With DFT-PBE, we obtain for the alpha-cristobalite SiO2(001) surface [P41212] (5.2 Å slab) (remark: doubtful: it includes the strain energy of another functional's geometry) a surface energy σ of 2.06 J/m^2. Experimentally, SiO2 (amorphous) has a mean surface energy of 0.26 J/m² (296 K, total surface energy (enthalpy), heat of solution).

Calculations on the RbYCdAs2(010) surface [Cmc21] (15.0 Å slab) with DFT-PBEsol yield a surface energy σ of 0.93 J/m^2.

Calculations on the WC-type TaN(11-20) surface (10.2 Å slab) with DFT-PBEsol yield a surface energy σ of 3.47 J/m^2.

With PW91, we obtain for the (11-20) surface of TaVC [P3m1] (6.1 Å film) (remark: doubtful: it includes the strain energy of another functional's geometry) a surface energy σ of 3.34 J/m^2.

Calculations on the WMo3(0001) surface [R-3m] (5.4 Å slab) with DFT-PBEsol yield a surface energy σ of 3.54 J/m^2.

Calculations on the OsRuB4(110) surface [Pmm2] (9.7 Å slab) with DFT-r2SCAN yield a surface energy σ of 2.17 J/m^2.

With DFT-PBEsol, we obtain for the NiCu5(100) surface [C2/m] (8.2 Å slab) a surface energy σ of 1.71 J/m^2.

With DFT (LDA), we obtain for the cubic CdTe(110) surface (7.0 Å slab) a surface energy σ of 0.36 J/m^2.

With DFT-PBE, we obtain for the (11-20) surface of MgCdZnO3 [P3m1] (5.0 Å film) a surface energy σ of 0.85 J/m^2.

With SevenNet-0 (machine-learned potential), we obtain for the monoclinic Cr3Te4(110) surface (7.5 Å slab) a surface energy σ of 0.46 J/m^2.

Calculations on the InAlN2(110) surface [I-42d] (5.0 Å slab) with PW91 (remark: doubtful: it includes the strain energy of another functional's geometry) yield a surface energy σ of 1.80 J/m^2.

Calculations on the PdSe2(001) surface [Pa-3] (9.3 Å slab) with PET-OMat-S (machine-learned potential) yield a surface energy σ of 0.21 J/m^2.